{"formula": "MnFe2Ni3", "sg": "P4/nmm", "xc": "HSE06", "net magnetic moment [μB/atom]": 1.91}
{"formula": "wurtzite-stannite Ag₂S₄SiZn", "case": "(110) slab, 10.0-Å-thick slab", "xc": "optB88-vdW", "remark": "doubtful: it includes the strain energy of another functional's geometry", "surface energy [J/m2]": 0.41}